| formula | space group | case | functional | remark | result |
|---|---|---|---|---|---|
| amorphous phase of In-Ga-Zn-O with 1:1:2 cation stoichiometry | - | Zn atom (neighbours O at 1.99, 2.08, 2.13 and 2.23 Å; H at 1.74 Å; nearest metal In at 3.02 Å; 1.74 Å from the defect) at an O vacancy holding one H (charge 0; as H on metal; the missing O was bonded to 1 In and 3 Zn; nearest metals Zn at 1.7 Å, In at 1.9 Å, Zn at 2.1 Å, Zn at 2.6 Å and Zn at 3.5 Å) | HSE06 on r2SCAN geometries | not checked against measurements; a learned potential made the glass; it may ionize in a larger cell; the isotropic part lacks core polarization; this form is never the stable one in HSE06 | isotropic ⁶⁷Zn hyperfine coupling constant 72.0 MHz; ⁶⁷Zn hyperfine principal value (smallest in magnitude) 69.0 MHz; ⁶⁷Zn hyperfine principal value (intermediate in magnitude) 69.5 MHz; largest-magnitude principal component of the zinc-67 hyperfine interaction 77.6 MHz |
| cubic ZnS | F$\bar{4}$3m | (110) APB, with in-plane displacement from the ideal configuration, p-type, carrier density 2×10²⁰ cm⁻³ | PBEsol on r2SCAN geometries | not checked against measurements | fault energy per unit area 2231 mJ/m² |
| monoclinic HfO$_2$ | - | O vacancy (V$_{\mathrm{O}}$), O site, CN = 3 (Hf), d$_{avg}$ = 2.08 Å, M = 1 μB (q = +1), 0 μB (q = 0), metastable at q = 0 | HSE06 hybrid DFT | the host also self-traps holes; such barriers missed their lab check, and real ones can be far lower | hole capture barrier E$_b$ (classical, CCD, initial charge state q = 0) 2.31 eV; Marcus hole-capture barrier, q = 0 2.29 eV |
| aqueous conversion of [Zn(CH2N5)2(H2O)4] (octahedral, singlet, ligand bound by 2 ring N) to [Zn(CH2N5)2(H2O)2] (tetrahedral, singlet, ligand bound by 2 ring N) | - | balanced by liquid water; ligand, in any protonation state: 5-aminotetrazolate | r2SCAN-D4/SMD//B3LYP-D4 with no outer waters | not checked against measurements | ΔG⦵ at 25 °C -0.4 kJ mol⁻¹ |
| unsupported ultrathin film of rutile-phase TiO$_2$ (P42/mnm) consisting of 6 cation planes parallel to (101) | - | (2×1) cell, 1 NH$_3$(ads)/50 Å² on each side | r2SCAN+rVV10 | not checked against measurements; sensitive to the arrangement of H | abs(E$_{vac}$(top face) − E$_{vac}$(bottom face)) 0.00 eV; shift in bulk-based ionization potential from the bare-slab value (averaged over both surfaces) -1.29 eV |
| amorphous In-Zn-O with In:Zn = 1:2 | - | O atom (bonded to 1 In and 3 Zn; 3.23 Å from the defect) at interstitial H (charge -1; as a hydroxyl; nearest metals Zn at 2.3 Å, Zn at 2.6 Å, Zn at 2.6 Å, Zn at 2.6 Å and Zn at 2.7 Å) | HSE06 on r2SCAN geometries | such values missed their lab check; a learned potential made the glass; it may ionize in a larger cell; metals trap two of the electrons, and in HSE06 such forms are almost never as stable as charge +1 | C_Q (e²qQ/h) of ¹⁷O -2.94 MHz |
| wurtzite AlN with B on 4.17% of the cation sites | - | (0001) film at 0% biaxial strain, one quasi-random Al46B2N48 cell, single domain | r2SCAN meta-GGA | not checked against measurements | e33 1.42 C/m²; e31 -0.55 C/m²; e15 -0.26 C/m²; e$_{31}$,eff of a substrate-clamped thin film -0.94 C/m² |
| low-density a-InGaZnO$_4$ (ρ = 5.53 g/cm³) | - | O atom (bonded to 1 In and 2 Zn; 3.31 Å from the defect) at an O vacancy (charge 0; the missing O was bonded to 1 In, 2 Ga and 1 Zn; nearest metals Ga at 1.7 Å, Zn at 1.8 Å, In at 2.4 Å, Ga at 2.5 Å and Ga at 3.4 Å) | r2SCAN meta-GGA | not checked against measurements; a learned potential made the glass; with the core hole its sign may differ | O 1s binding energy shift without final-state effects, relative to the O average in the defect-free film -0.36 eV; defect-induced initial-state shift in the O 1s binding energy of the same atom 0.03 eV |
| gaseous RhH(C2H4)(CH3O)Cp | - | - | ωB97X-D3(BJ) | - | electric dipole moment 3.35 D |
| otherwise H-covered Si(001)-2×1 with rebonded SB steps | - | reaction AsH2* + H* → AsH* + H2(g) (elimination from an adsorbed fragment; the group's H leaves with the other site's H) at two neighbouring rebonded atoms at a step's foot (Si-AsH2 and Si-H), 4.73 nm² cell | HSE06-D3(BJ)//r2SCAN+rVV10 | not checked against measurements | reaction energy to the separated products at the best site found 1.23 eV |
| Cl/Mo(100) with 20.2 Cl atoms nm⁻² adsorbed on the originally clean surface | - | periodic surface cell, 0.79 nm² in area | r2SCAN+rVV10 | a rebuilt layer, which a real surface needn't reach; r2SCAN+rVV10's magnetism here may be an artefact; this method missed its lab check on level shifts | E$_{vac}$ − E$_F$ 5.43 eV; work function change relative to the unmodified surface 1.28 eV |
| aqueous half-reaction [V(OH)(H2O)5]²⁺ + e⁻ ⇌ [V(OH)(H2O)5]⁺ | - | - | PBE0-D3(BJ)/SMD//B3LYP-D4 with no outer waters and a literature proton hydration energy | the same calculation in ωB97M-V/SMD missed its lab check; the method's mean absolute error on like measurements is 0.38 V | standard reduction potential E° versus the standard hydrogen electrode -0.51 V |